GaAlNP (P3m1), under uniaxial strain of -2.25% in the [112̄0] direction by PBEsol → lowest ω_opt(Γ) (< 0 if imaginary) 64.81 cm⁻¹
Sn₂GeSi (P6̄m2) by SevenNet-l3i5 (machine-learned potential) → lowest ω_opt(Γ) (< 0 if imaginary) 33.49 cm⁻¹
SrO₄Br₂ (Ccce), cell parameters taken from SrO₄Cl₂ by PET-OMAD-S+D3(BJ) (machine-learned potential) → lowest ω_opt(Γ) (< 0 if imaginary) 57.43 cm⁻¹
NiGaP (F4̄3m) by MACE-MPA-0 (machine-learned potential) → lowest ω_opt(Γ) (< 0 if imaginary) 165.8 cm⁻¹
MgPb2S3 (Immm) by MACE-MPA-0 (machine-learned potential) → lowest ω_opt(Γ) (< 0 if imaginary) -108.7 cm⁻¹
BaTiAs₂O₈ (P3̄) by MACE-MPA-0+D3(BJ) (machine-learned potential) → lowest ω_opt(Γ) (< 0 if imaginary) 63.15 cm⁻¹
Sr2CuAl (R3m) by r2SCAN → lowest ω_opt(Γ) (< 0 if imaginary) 70.42 cm⁻¹
CuSc₃As₂Te₂ (P4̄m2) by SevenNet-l3i5 (machine-learned potential) → lowest ω_opt(Γ) (< 0 if imaginary) 23.23 cm⁻¹
Cu₂HfAs₂ (P3̄m1) by WC → lowest ω_opt(Γ) (< 0 if imaginary) 87.03 cm⁻¹
TiPtNiZn (I4̄m2), under uniaxial strain of -2.25% in the [100] direction by PBEsol → lowest ω_opt(Γ) (< 0 if imaginary) 144.8 cm⁻¹
CoNbO₃ (R3̄) by r2SCAN → lowest ω_opt(Γ) (< 0 if imaginary) 126.3 cm⁻¹
CoPdNi₄ (P3m1), under uniaxial strain of -1.2% in the [112̄0] direction by EAM (force field) → lowest ω_opt(Γ) (< 0 if imaginary) 56.91 cm⁻¹
CsGaSe₂ (C2/c), external pressure of 0.5 GPa by r2SCAN → lowest ω_opt(Γ) (< 0 if imaginary) 29.11 cm⁻¹, ⟨ε∞⟩ 4.113, static refractive index n(0) averaged over directions 2.028
Sc₆Bi₂SbS₃ (C2/m), under uniaxial strain of +1.6% in the [010] direction by r2SCAN → lowest ω_opt(Γ) (< 0 if imaginary) 74.73 cm⁻¹
CaNiAuSi₂ (I4̄m2) by HSE06 → lowest ω_opt(Γ) (< 0 if imaginary) 88.15 cm⁻¹
TaNb₂Mo₅ (I4/mmm), -0.5% (001) biaxial strain by PBEsol → lowest ω_opt(Γ) (< 0 if imaginary) 133.1 cm⁻¹
SrCa₃Ge₄ (Cm), under uniaxial strain of -1% in the [100] direction by r2SCAN → lowest ω_opt(Γ) (< 0 if imaginary) 89.81 cm⁻¹
ScVB₄ (P6/mmm) by LDA → lowest ω_opt(Γ) (< 0 if imaginary) 284.4 cm⁻¹
PtCu3 (R-3m), on the lattice of PtNi3 by EAM (force field) → lowest ω_opt(Γ) (< 0 if imaginary) 63.06 cm⁻¹
LiPd₂Sn (Fm3̄m) by PBEsol → lowest ω_opt(Γ) (< 0 if imaginary) 119.9 cm⁻¹
Sb₃AlNAs₃ (Cm) by HSE06 (remark: doubtful: it relaxed to a cell whose proportions differ from the given one's by over 8%) → lowest ω_opt(Γ) (< 0 if imaginary) 29.46 cm⁻¹
LaIrGa₃ (I4mm) by HSE06 → lowest ω_opt(Γ) (< 0 if imaginary) 60.26 cm⁻¹
Mg₂ZrO₄ (Imma) by PBEsol → lowest ω_opt(Γ) (< 0 if imaginary) 93.31 cm⁻¹, ⟨ε∞⟩ 3.720, lattice thermal conductivity (κxx + κyy + κzz)/3 at 300 K 13.93 W/m-K, direction-averaged lattice contribution to the thermal conductivity at 300 K with every element isotopically pure 14.24 W/m-K, static refractive index n(0) averaged over directions 1.929
LiAu₂SbS₄ (I4̄), cell parameters taken from LiAg₂SbS₄ by PBEsol → lowest ω_opt(Γ) (< 0 if imaginary) -32.02 cm⁻¹